Computed values

At the r²SCAN level, intermetallic PdAu$_{3}$Zn in No. 2 shows an average Bader volume per Pd atom of 15.8 Å^3, an average Bader volume per Au atom of 18.1 Å^3 and an average Bader volume per Zn atom of 11.3 Å^3. At the r²SCAN level, BaZnAl2 in R-3m shows an average Bader volume per Ba atom of 31.4 Å^3, an average Bader volume per Zn atom of 27.7 Å^3 and an average Bader volume per Al atom of 22.8 Å^3.